Calculated properties

At the GGA-PBEsol level, Y<sub>3</sub>Ag<sub>2</sub>Al(10-10) surface (P-3m1) (13.1 Å film) shows a surface energy per unit area of 1.24 J m-2.
At the rev-vdW-DF2 level, VW<sub>4</sub>Si<sub>10</sub> (Fmmm) (remark: doubtful: it includes the strain energy of another functional's geometry) shows an E<sub>form</sub> of -0.25 eV/atom.
According to PET-OMAD-S (machine-learned potential), Hf<sub>3</sub>TiW<sub>4</sub>As<sub>8</sub> (Cm) has an E<sub>form</sub> of -0.47 eV/atom.
According to rMS-RPBEl, Si incorporated on the Ga sublattice in LaGa<sub>3</sub> (P6<sub>3</sub>/mmc) (1 in 18) (remark: doubtful: it includes the strain energy of another functional's geometry) has an energy of substitution of 0.34 eV.
According to HSEsol+SOC, Cs<sub>2</sub>PdTe<sub>2</sub>(010) surface (Immm) (8.2 Å film) has an E<sub>vac</sub> − E<sub>VBM</sub> of 4.07 eV.
According to r²SCAN, Si incorporated on the Ge sublattice (site 1 of 2) in HfTiGe<sub>2</sub>O<sub>8</sub> (P2) (1 in 8) has a lattice constant a of 4.535 Å, a b lattice parameter of 5.435 Å, a c-axis length of 4.892 Å, a mean distance between the dopant and its 6 nearest neighbours of 1.826 Å and an atomic volume change ΔΩ/Ω<sub>0</sub> of -1.003 %.
At the SevenNet-l3i5 (machine-learned potential) level, MgAlFe<sub>2</sub>Ni<sub>4</sub>C<sub>2</sub> (I4/mmm) shows a transverse wave speed c<sub>T</sub> in a polycrystalline solid of 3.184 km s⁻¹ and a Debye temperature (elastic) of 478.4 K.
According to MS-PBEl, a neutral O vacancy (site 2 of 3) in KH3Cu2P2O8F2 (C2/m) (36-atom cell, from the pure elements) (remark: doubtful: it includes the strain energy of another functional's geometry) has an E<sub>form</sub> of 3.59 eV.
According to DFT-LDA, PtAg<sub>2</sub>(10-11) surface (P-3m1) (4.6 Å film) (remark: doubtful: it includes the strain energy of another functional's geometry) has a surface energy per unit area of 1.96 J m-2.
According to r²SCAN, the (11-20) surface of LiAgC2 (P-6m2) (9.4 Å film) has a mean distance to the closest neighbouring atom of 1.681 Å, a separation of the film's two opposite outermost atomic planes of 7.704 Å and a shortest interatomic contact of 1.239 Å.
At the PBEsol+DMFT level, the (001) surface of LiFeSn2O6 (C2/c) (11.0 Å film) (remark: not the ground state) shows a largest persistent d-electron local moment in the paramagnet of 4.735 Bohr magnetons and a highest instantaneous on-site magnetic moment of the d electrons of 4.760 Bohr magnetons.
According to HSE, CaSrZnBi<sub>2</sub> (Cmc2<sub>1</sub>) has a volume of 32.6 Å^3/atom.
According to SevenNet-l3i5 (machine-learned potential), a neutral O vacancy (site 7 of 7) in Na2S2O7 (P-1) (44-atom cell, from the pure elements) has an E<sub>form</sub> of 2.14 eV.
According to r2SCAN+rVV10, Pt incorporated on the Cd sublattice in CdSiP<sub>2</sub> (I-42d) (1 in 10) has an energy of substitution of 0.45 eV.
According to GGA-PBEsol, a neutral Cu-site vacancy in Ir<sub>2</sub>NiCu<sub>2</sub>Al<sub>3</sub> (Cmm2) (32-atom cell) has a density of states N(E) averaged over approximately E<sub>F</sub> ± 0.4 eV of 0.519 states/eV per atom.
At the GGA-PBEsol level, Ti<sub>3</sub>VMoC<sub>5</sub> (Cm) shows an E<sub>form</sub> of -0.70 eV/atom.